Crystal & Space group & Method & Result \\
\hline
tetragonal LaIr2GaGe & #129 & BLYP & DOS near E_F (about ±0.4 eV) 0.576 states/eV per atom \\
orthorhombic MgPb2Sn2Se5 & #44 & r²SCAN & mean atomic volume 27.0 Å³ per atom \\